{"compound": "tantalum (Ta)", "space_group": "Im-3m, cubic", "system": "relaxed [111] tensile loading at a fixed hydrostatic pressure of 4 GPa, with the pressurized crystal as the stress and strain reference", "method": "r2SCAN", "length of the most stretched Ta–Ta bond at 0% tensile strain [Å]": 2.842, "length of the most stretched Ta–Ta bond at 1% tensile strain [Å]": 2.871, "length of the most stretched Ta–Ta bond at 2.5% tensile strain [Å]": 2.913, "length of the most stretched Ta–Ta bond at 5% tensile strain [Å]": 2.984, "length of the most stretched Ta–Ta bond at 7.5% tensile strain [Å]": 3.055, "length of the most stretched Ta–Ta bond at 8.8% tensile strain [Å]": 3.091}